First-principles data

formula	system	functional	remark	O K-edge NEXAFS onset shift referenced to the same atom without the defect [eV]	shift of the intensity-weighted mean energy of the O K-edge absorption vs. the same atom with the defect absent [eV]
a-InGaZnO<sub>4</sub> model prepared by cooling at 3 K/ps	O atom (neighbours Ga at 2.00 Å (which has 5 O), Zn at 2.10 Å (4 O), In at 2.14 Å (5 O), In at 2.43 Å (6 O); 1.91 Å from the defect) at an O vacancy (charge +2; the missing O was bonded to 2 In and 2 Ga; nearest metals Ga at 2.0 Å, Ga at 2.3 Å, In at 2.5 Å, In at 2.5 Å and Ga at 3.0 Å)	r²SCAN with a full core hole	such values missed their lab check; a learned potential made the glass	0.04	-0.03